Simulation summary

PBEsol + Landauer transport run on interstitial H at the Σ7 (321)[-111] symmetric tilt grain boundary in CsCl-type NiAl, 3.26 solute atoms per nm² (remark: the same calculation in r2SCAN missed its lab check on pure metals' clean boundaries; may not be converged) finished: RA_doped − RA_clean = -0.105 fΩ m², specific resistance = 0.605 fΩ m², average electron reflection coefficient = 38.8 %, areal Landauer conductance = 0.6423 ×10¹⁵ S/m²
scalar-relativistic Hartree-Fock run on single gas-phase pair of neutral Se and Hg atoms, lowest electronic state found, relative to the separate atoms (remark: not checked against measurements) finished: interatomic potential energy U(r) at r = 1.4 Å = 38.60 eV, interatomic potential energy U(r) at r = 1.5 Å = 25.20 eV, interatomic potential energy U(r) at r = 1.6 Å = 16.43 eV, interatomic potential energy U(r) at r = 1.8 Å = 6.888 eV, interatomic potential energy U(r) at r = 2 Å = 2.905 eV, interatomic potential energy U(r) at r = 2.2 Å = 1.160 eV
harmonic transition-state theory on r2SCAN+rVV10//rev-vdW-DF2 run on surface reaction Al(CH3)Cl_ads → AlCl_ads + CH3_ads over Cu(111) (remark: the same calculation in rev-vdW-DF2 missed its lab check on barriers) finished: log10(kf/s⁻¹) at 200 °C = 3.9, log10(kf/s⁻¹) at 300 °C = 5.3, log10(kf/s⁻¹) at 400 °C = 6.3, log10 of the reverse rate constant in s⁻¹ at 300 °C, per site at unit coverages = 9.2
ωB97X-D3(BJ) run on TS(RhCl(CO)2 + CH4 → RhH(CH3)Cl(CO)2, gas-phase oxidative addition), singlet path finished: r(C–H) for the bond being broken = 1.77 Å, order of the breaking carbon-hydrogen bond from Mayer analysis = 0.22, d(Rh–C) of the forming bond = 2.09 Å, Mayer bond order (MBO) of the Rh–C bond being formed = 0.77, d(Rh–H) of the forming bond = 1.53 Å, Mayer bond order (MBO) of the Rh–H bond being formed = 0.79